Calculated properties

With r²SCAN, we obtain for KTeS₃ in P1̄ a calculated band gap of 1.56 eV.
With PBE0, we obtain for CeZr15O32 in P1 a net magnetic moment of 0.00 μB per atom.
Calculations on pyrochlore Sn₂Lu₂O₇ with r²SCAN yield a static dielectric constant of 20.9.
Calculations on Ga₄Pd₃Y₂ in Pbcn with r²SCAN yield a bulk modulus of 109 GPa.
Calculations on a neutral vacant Te site (VTe) in SbAs₃Te₆ in Cm (Te-rich chemical potentials) with r2SCAN+rVV10 yield a formation energy of 0.80 eV.
With G0W0 with spin-orbit coupling, we obtain for Ga₄HgP₄Se in R3m a calculated band gap of 1.65 eV.
Calculations on the (121) surface plane of gamma-Ca₂GeO₄ with r²SCAN yield a surface energy of 1.10 J/m².
With r²SCAN, we obtain for Al₆Ga₂Fe in I4/mmm a net magnetic moment of 0.00 μB per atom.